With DFT-PBEsol, we obtain for Zn replacing Co in Cu₂NiCo in P6̄m2, no. 187 (doped with 12.5% zinc) a DOS within ~0.4 eV of EF of 1.004 states/eV per atom, a spin polarization near EF of -33.03 %, a net μ_spin per cell of 10.96 μ_B and a largest local spin magnetic moment μ_spin of 1.606 μ_B. Calculations on GaCdAgSe₃ in Cc, no. 9 with PET-OMat-S (machine-learned potential) yield an incompressibility of 46 GPa. Calculations on the (101̄0) Cu₂AgSrSb₂ surface in P3̄m1, no. 164 (film 3.8 angstroms in thickness) with DFT-PBEsol (remark: doubtful) yield an electron work function of 4.17 eV. With DFT-r2SCAN, we obtain for Y replacing La (site 2 of 2) in Ni₄Co₂La₃ in C2/m, no. 12 (1/9 substitution) a DOS within ~0.4 eV of EF of 0.817 states/eV per atom.